Simulation summary

At the DFT (r2SCAN) level, a neutral Pd vacancy (12-fold site) in NpPd5Al2 in Fmmm (32-atom cell, from the pure elements) shows a defect formation energy of 1.74 eV.

At the DFT (r2SCAN) level, a neutral Sb vacancy (site 5 of 6) in Ga2Al2AsSb3 in Cm (48-atom cell, from the pure elements) (remark: doubtful) shows a defect formation energy of 3.29 eV.

At the DFT (r2SCAN) level, the neutral point defect Li_Ca in CaLiCl₃ in R3c (vs. pure elements, 40 atoms/cell) shows a defect formation energy of 5.38 eV.

According to DFT (r2SCAN), the neutral point defect V_Se in MoTiSeTe₃ in P1̄ (vs. pure elements, 24 atoms/cell) (remark: doubtful: it includes the strain energy of another functional's geometry) has a defect formation energy of 2.24 eV.

According to MS1, a neutral C interstitial in TaWMo2N4 in C2 (24-atom cell, from the pure elements) (remark: doubtful: it includes the strain energy of another functional's geometry) has a defect formation energy of 3.60 eV.

According to hybrid DFT (HSE06), a neutral Zn-on-Pd antisite in PdZn3 in I4/mmm (36-atom cell, Zn-rich) (remark: doubtful: it includes the strain energy of another functional's geometry) has a defect formation energy of 0.08 eV.

At the DFT (r2SCAN) level, the neutral point defect V_Zn in Zn₂Mg₅Sr in Immm (vs. pure elements, 24 atoms/cell) shows a defect formation energy of 0.93 eV.

At the vdW-DF3-opt2 level, the neutral point defect Cuᵢ in In₂Ba₃O₅Se in P4/mmm (vs. pure elements, 33 atoms/cell) (remark: doubtful: it includes the strain energy of another functional's geometry) shows a defect formation energy of 2.17 eV.

According to TM, the neutral point defect Oᵢ in IrAg₂F₆ in P3̄1m (vs. pure elements, 27 atoms/cell) (remark: doubtful: it includes the strain energy of another functional's geometry) has a defect formation energy of -0.31 eV.

According to MACE-MPA-0 (machine-learned potential), the neutral point defect V_Co (site 5 of 5) in Co₃Nb in P3m1 (supercell of 36 atoms, under cobalt-rich conditions) (remark: not the ground state) has a defect formation energy of 2.00 eV.

According to mBEEF, the neutral point defect Ga_Al in AlGa₃As₂Sb₂ in C2 (vs. pure elements, 32 atoms/cell) (remark: doubtful: it includes the strain energy of another functional's geometry) has a defect formation energy of 0.33 eV.

According to SevenNet-0 (machine-learned potential), the neutral point defect As_Ga (site 1 of 3) in Al₂Ga₃InAs₆ in Pm (vs. pure elements, 48 atoms/cell) has a defect formation energy of 1.29 eV.